1. the reaction AlH3(N(CH3)3)* → AlH3* + N(CH3)3* on Ru(0001) precovered with 9.8 O per nm², 1.02 nm² cell: harmonic transition-state theory on optB88-vdW//rev-vdW-DF2 (remark: the same calculation in rev-vdW-DF2 missed its lab check on clean surfaces' barriers; the barrier may be too high, as the path starts above the reactants' lowest state; any barrier to entering the layer is left out; may be too fast, as any rise to the separated fragments isn't counted) log10 of the reactive sticking probability at 300 °C, assuming no blocking by the layer 0.0
2. CH₃CH(CH₃)OH* → CH₃CH(CH₃)O* + H* on acac-precovered Rh(111) (1.9 acac/nm²), 1.57 nm² cell, acac: acetylacetonate: harmonic transition-state theory on optB88-vdW//rev-vdW-DF2 (remark: the same calculation in rev-vdW-DF2 missed its lab check on clean surfaces' barriers; the barrier may be too high, as the path starts above the reactants' lowest state; any barrier to entering the layer is left out; may be too fast, as any rise to the separated fragments isn't counted) log10 of the reactive sticking probability at 300 °C, assuming no blocking by the layer -2.4